Task: estimate the r2SCAN result for orthorhombic Sc3Pt4Al4 (space group Immm).
Answer: atomic volume 17.4 Å3/atom